First-principles data

Compound	Space group	Functional	Remark	Formation enthalpy [eV atom⁻¹]	experiment
RhCo3Mg4Si2	Amm2, #38	DFT (LDA)	doubtful: it includes the strain energy of another functional's geometry	-0.38	-
HfTi3C2N2	R3m	hybrid DFT (HSE06)	doubtful: it includes the strain energy of another functional's geometry	-1.42	-
CdAs2	P41212	PET-OMAD-S (machine-learned potential)	-	-0.02	CdAs2 (tetragonal, I4122): formation enthalpy -17.5 kJ/mol (298 K)
TaNO	I41md	vdW-DF2	doubtful: it includes the strain energy of another functional's geometry	-2.10	-
ordered Sn0.5Ge0.5O2	Pmmm, #47	optB86b-vdW	doubtful: it includes the strain energy of another functional's geometry	-1.78	-
AlCu4Sc5	P4/mmm, #123	DFT (r2SCAN)	-	-0.33	-
In2Zn2S5	R3m, #160	rVV10	-	-0.72	-
AuNb	Cmme, #67	r2SCAN+D3(BJ)	-	-0.15	-